Computed values

BiAs3S6 [P2_1/m] by r²SCAN+rVV10 -> b-axis electron effective mass 0.19 mₑ, m_e* at 4° from the (100) plane normal 0.66 mₑ, electron effective mass at 4° from the c axis 3.4 mₑ
Li6NiH8 [Fm-3m] by r2SCAN meta-GGA -> atomic volume 8 Å3/atom
Cs2ClF [R-3m] by r²SCAN+rVV10 -> theoretical E_gap 5.7 eV
AuSbTeO6 [P-31c] by r2SCAN meta-GGA -> theoretical E_gap 0.0 eV